Q: What does r2SCAN give for a regular C-C bond with added 2 F near the interface of SiO2 on the polar faces of 4H-SiC (model 4) (1.1 Å into the 4H-SiC from interface 1, the Si face, (0001), of 4H-SiC against SiO2) (remark: one site in one model; the passivant doesn't stay bonded at the defect; not checked against measurements)?
A: The binding energy (positive if bound) relative to 2 separate atoms of interstitial F 7.2 Å into the 4H-SiC (Fermi level at the CBM of 4H-SiC) is 5.10 eV.